Calculated properties

Compound	Space group	expt.	Method	Remark	Heat of formation [eV/atom]
Ti6GaSi	Pm-3	-	PET-OMat-S (machine-learned potential)	-	-0.38
ordered Sn0.5Si0.5HfO4	#12	-	HSE	-	-2.80
NaSe2F2	#12	-	DFT-LDA	-	-1.47
ordered Mg0.4Zn0.6Se	#119	-	TM	doubtful: it includes the strain energy of another functional's geometry	-0.85
TiVW6	P4/mmm	-	PET-MAD-S 1.6 (machine-learned potential)	-	-0.11
ordered CdSi1.5Ge0.5O5	#2	-	MACE-MPA-0 (machine-learned potential)	-	-2.27
Zr2V2CN3	#65	-	HSE	-	-1.21
LaCoCu2	#160	-	HSE	-	0.17
BaCd3O4	#65	-	DFT-LDA	doubtful: it includes the strain energy of another functional's geometry	-1.48
LaFCl2	#15	-	SevenNet-0 (machine-learned potential)	-	-3.06
TaPb2CGe2	#119	-	GGA-PBEsol	-	0.99
MgAl4As4Se	#160	-	DFT-LDA	doubtful: it includes the strain energy of another functional's geometry	-0.59
Rb4H4TeSSe2	Cm	-	GGA-PBEsol	-	-0.66
AgYS2	#141	-	r²SCAN	-	-1.57
NbV3C4	#47	-	DFT-LDA	doubtful: it includes the strain energy of another functional's geometry	-0.53
SrCa2Ga4	Immm	-	PET-OMAD-S (machine-learned potential)	-	-0.49
CsScTe2	#194	-	DFT-LDA	-	-1.29
Sc4YN5	#87	-	GGA-PBEsol	-	-2.01
ordered HgBr1.5I0.5	#8	-	rVV10	-	-0.65
Ca5MgGe2O2	#44	-	GGA-PBEsol	-	-1.54
Ta2Nb3V	#166	-	r²SCAN-L	-	0.08
BaScAu2Ga2	#164	-	GGA-PBEsol	-	-0.75
Sc3FeO	Pm-3m	-	r²SCAN	-	-1.27
BaSrTa4O12	P2/m	-	MACE-MPA-0 (machine-learned potential)	-	-3.18
ScRu3B2	#191	-	GAM	-	-0.36
BaSrPH	#186	-	r²SCAN	-	-1.01
SrCr2C2	#139	-	MACE-MPA-0 (machine-learned potential)	-	-0.03
ScZrN	P-6m2	-	HSE	-	-1.33
In2NSb	Pmc21	-	GGA-PBEsol	-	0.17
Mo2N	#166	Mo2N (phase not stated): formation enthalpy -19.5 kcal/mol (298.15 K, combustion calorimetry)	HSE	-	-0.21
CsBaCl3	#127	-	BEEF-vdW	-	-2.51
tetragonal Cu2HgI4	-	-	GGA-PBEsol	-	-0.39